First-principles data

MgIn (I41/a) by r²SCAN → ratio of the second-greatest to the greatest of the three principal plasma energies 1, share of sunlight that a flat surface absorbs 25 %, transmittance of daylight through a film 10 nm thick 10 %, plasmonic quality −ε1/ε2 at 633 nm 0.53, reflectance at 633 nm 76 %, contrast of the reflectance between polarisations at 633 nm 8 points